r2SCAN+D3(BJ)+SOC run on In3Sn (Cm) finished: density of states N(E) averaged over approximately EF ± 0.2 eV = 0.285 states/eV per atom
GGA-PBEsol run on TiW (#65), (010) surface plane, 6.8 Å film finished: density of states N(E) averaged over approximately EF ± 0.2 eV = 1.540 states/eV per atom
GGA-PBE run on Ni₂GeSi (#26) finished: density of states N(E) averaged over approximately EF ± 0.2 eV = 0.274 states/eV per atom
GGA-PBEsol run on PdCrSb₂ (#164), (10-10) surface plane, 14.1 Å film finished: density of states N(E) averaged over approximately EF ± 0.2 eV = 0.568 states/eV per atom, spin polarisation of the electronic states near the Fermi level = 11.44 %, maximum local spin moment = 3.046 Bohr magnetons
r²SCAN run on titanium monosilicide (#65), (100) surface plane, 9.0 Å film finished: density of states N(E) averaged over approximately EF ± 0.2 eV = 0.703 states/eV per atom
DFT-LDA run on 2H-lanthanum dibromide finished: density of states N(E) averaged over approximately EF ± 0.2 eV = 1.423 states/eV per atom
SCAN run on iron (#225), (111) surface plane, 17.7 Å film (remark: doubtful) finished: density of states N(E) averaged over approximately EF ± 0.2 eV = 1.700 states/eV per atom
GGA-PBE run on Cu₂TlSe₂ (#139), (100) surface plane, 3.8 Å film finished: density of states N(E) averaged over approximately EF ± 0.2 eV = 0.359 states/eV per atom
PW91 run on beta-manganese dioxide (#136), (100) surface plane, 8.9 Å film (remark: not the ground state) finished: density of states N(E) averaged over approximately EF ± 0.2 eV = 0.278 states/eV per atom, spin polarisation of the electronic states near the Fermi level = 99.96 %, maximum local spin moment = 2.859 Bohr magnetons
revPBE run on vanadium(III) chloride (#148) finished: density of states N(E) averaged over approximately EF ± 0.2 eV = 0.963 states/eV per atom, spin polarisation of the electronic states near the Fermi level = 100 %, maximum local spin moment = 1.820 Bohr magnetons
GGA-PBE run on Hf₃S₄ (#12), (001) surface plane, 11.2 Å film finished: density of states N(E) averaged over approximately EF ± 0.2 eV = 0.459 states/eV per atom
GGA-PBEsol run on lacunar spinel Mo₄GaSe₈, (001) surface plane, 15.2 Å film finished: density of states N(E) averaged over approximately EF ± 0.2 eV = 0.517 states/eV per atom, spin polarisation of the electronic states near the Fermi level = -8.05 %, maximum local spin moment = 0.085 Bohr magnetons
DFT-LDA run on C54 TiSi2 (Fddd) finished: density of states N(E) averaged over approximately EF ± 0.2 eV = 0.366 states/eV per atom
r²SCAN run on Hf₅ZrN₆ (#12), (100) surface plane, 9.7 Å film finished: density of states N(E) averaged over approximately EF ± 0.2 eV = 0.372 states/eV per atom
GGA-PBEsol run on LaSn₂ (#65), (100) surface plane, 9.1 Å film finished: density of states N(E) averaged over approximately EF ± 0.2 eV = 0.352 states/eV per atom
GGA-PBEsol run on Ag₃Zn (#221), (111) surface plane, 9.2 Å film (remark: doubtful) finished: density of states N(E) averaged over approximately EF ± 0.2 eV = 0.341 states/eV per atom